Computed values

[HSE06 on r²SCAN+rVV10 geometries] unsupported 7-cation-layer (001) slab cleaved from ferroelectric o-Hf0.5Zr0.5O2 (Pca21), bulk P ∥ c, alternating Hf/Zr planes, unpassivated, faces labeled by P as cut (remark: not checked against measurements): energy of the crystal that it was cut from relative to the bulk monoclinic (P21/c) phase = 67.1 meV per cation
[PBEsol ΔSCF on r²SCAN+rVV10 geometries] SiO2(101) (α-cristobalite, single SiOH: 4.9 nm⁻²), C atom (in C4H12NOSi; bonded to 2 H, N and C; one of 2 alike) of the adsorbed product of the step O-SiH2(NEt2)* + N2O → O-SiH(NEt2)(OH)* + N2 (earlier: SiH2(NEt2)2 binds at O-H and loses NEt2 as HNEt2), coverage 0.61 × 10¹⁴ cm⁻² (remark: not checked against measurements; the product may have lower forms): core-level C 1s binding-energy shift (relative to C bonded to 2 H, N and C in gaseous SiH2(NEt2)2) = -0.23 eV
[B3LYP-D4/C-PCM with no outer waters] Ni(C2H3N3)(H2O)5²⁺ (aq), octahedral, triplet, ligand bound by 1 ring N, protonated at ring N; ligand, in any protonation state: 1,2,4-triazole: highest harmonic wavenumber = 3822 cm-1
[PBE0-D3(BJ)//ωB97X-D3(BJ)] gaseous Mo(NH2), name: amidomolybdenum (remark: not checked against measurements; a structure keeps a stray imaginary mode): vertical ionization energy = 6.83 eV, adiabatic ionization energy = 6.77 eV, vertical electron affinity = 0.35 eV, adiabatic electron affinity = 0.40 eV